DFT results

With ωB97M-V//ωB97X-D3(BJ), we obtain for an intermediate of the gas-phase ligand exchange Nb(N(CH3)2)5 + AlH(CH3)2 → NbH(N(CH3)2)4 + Al(N(CH3)2)(CH3)2 (singlet, with both the old and the new bonds) (remark: not checked against measurements) an enthalpy at 298 K relative to the separated reactants of -148.4 kJ/mol.

Calculations on an isolated Zr atom on the clean (101) surface of anatase-phase TiO2 with GGA-PBEsol (remark: the same calculation in r2SCAN+rVV10 missed its lab check on metal adatoms; the adatom is metastable, as it's lower once it enters or rearranges the surface) yield an adsorption energy from the free atom (negative if bound) of -7.054 eV.

Calculations on Ni(CH2CHCH2)2 adsorbed on Ni-terminated δ-Ni2Si(100) (axes b < a < c) precovered with 2.9 CH2CHCH2 per nm² (1.05 nm² cell) with rev-vdW-DF2 yield a net Bader charge on the adsorbate of -0.34 e, a work function change on adsorption of -0.07 eV and a highest harmonic wavenumber of the adsorbate of 3177 cm-1.

With transition-state theory on RPBE//r2SCAN+rVV10, we obtain for the reaction H2O(g) → OH* + H* (dissociative adsorption) at the two atoms of one dimer (bare As and bare As) on bare InAs(001)-β2(2×4) (the dimer is a top one, 2.96 nm² cell) (remark: r2SCAN+rVV10 missed its lab check on barriers; a higher saddle may lie on the way; the adsorbed state is at another site) a log10 of the rate constant of crossing the barrier in s⁻¹ (from the adsorbed state, 400 °C) of -3.3.

Calculations on an O atom (bonded to 2 In and 1 Ga at 1.79 to 2.22 Å) in amorphous indium gallium zinc oxide with an atomic ratio of In:Ga:Zn = 4:1:1 (defect-free, quenched sample 5) with r2SCAN meta-GGA (remark: such values missed their lab check; a learned potential made the glass; the sign means little, as η is near 1) yield a quadrupole coupling C_Q of ¹⁷O of -3.69 MHz and a field-gradient asymmetry η of 1.

With optB88-vdW//rev-vdW-DF2, we obtain for the reaction Ru(C2H5)Cp(CO)2* + H* → Ru(C2H5)(CO)2* + CpH* on Ru(10-11) (remark: this method puts whole depositions too far uphill) a reaction energy (each species adsorbed separately) of -0.81 eV.

Calculations on polar orthorhombic (Pca21) Hf0.5Zr0.5O2 ((101) film at +3% biaxial strain, one quasi-random Hf16Zr16O64 cell, uniform polarization reversal with oxygen crossing the cation planes, through Pbcm) with r2SCAN+rVV10 yield a volume per cation site (at the transition state) of 34.25 Å³ and a computed band gap (at the transition state) of 4.50 eV.

With r2SCAN on HSE06 geometries, we obtain for vanadium substituting for silicon in zinc blende silicon carbide (3C polytype, charge -1, spin 1, about Td symmetry, nucleus: Si with 4 C at 1.89 Å, 5.34 Å from the atom with the most spin, mean of 12 alike) a net spin on the atom (in its Voronoi cell) of 0.001 electrons.

Calculations on the TaN/o-Hf0.5Zr0.5O2/TaN stack in short circuit ((001)-oriented Pca2_1 film, Ta-terminated (111) electrodes) (8 cation planes thick, ordered alloy, rock-salt TaN strained to fit the film, abrupt single-domain model, polarization counted from cubic fluorite, with 1/2 O removed and 1/2 F added for each outermost cation at its top interface, polarized toward the top interface) with r2SCAN+rVV10 (remark: not checked against measurements; an electrode reconstructed) yield an out-of-plane polarization in the film's middle as a share of the bulk's of 112 %.

Calculations on the removal of one surface atom as NH3(g) on initially adsorbate-free β-Si3N4(0001) surface in a rearranged configuration, carrying adsorbed H at 9.3/nm² (1.50 nm² cell) with rev-vdW-DF2//r2SCAN+rVV10 (remark: not checked against measurements; a rebuilt layer, which a real surface needn't reach; an upper bound) yield a removal energy (at the easiest site found, with any ligands taken from the surface) of 5.07 eV.

Calculations on the gas-phase dissociative ionization e⁻ + TiCl3(hmds) → TiCl2(hmds)⁺ (rearranged) + Cl + 2 e⁻ (hmds: bis(trimethylsilyl)amido) with PBE0-D3(BJ)//ωB97X-D3(BJ) (remark: not checked against measurements) yield a thermochemical threshold energy at 0 K of 10.40 eV.

With HSE06 on r2SCAN geometries, we obtain for an O atom (bonded to 2 In, 1 Ga and 1 Zn; to 3 In and 1 Ga without the defect; 2.76 Å from the defect) at an O vacancy holding one H (charge +1; as H on metal; the missing O was bonded to 2 In and 1 Ga; nearest metals Ga at 1.8 Å, In at 2.5 Å, In at 2.5 Å, Zn at 3.2 Å and In at 3.6 Å) in amorphous indium gallium zinc oxide with an atomic ratio of In:Ga:Zn = 5:1:6 (remark: such values missed their lab check; a learned potential made the glass) a quadrupole coupling C_Q of ¹⁷O of -4.37 MHz.